HfO2 in Pca21, No. 29, Y_Hf-Y_Hf associate, charge -1, spin 1/2, about C1 symmetry, nucleus: O with 2 Hf at 2.05 to 2.09 Å and 2 Y at 2.19 to 3.02 Å, 2.67 Å from the atom with the most spin
functional: r2SCAN on HSE06 geometries
remark: this charge is never the stable one; the electron may be partly the host's own; in a test radical the isotropic part was over 25% off the all-electron value
a_iso(¹⁷O): -13.1 MHz
¹⁷O dipolar hyperfine coupling T (A∥ = a_iso + 2T): -12.2 MHz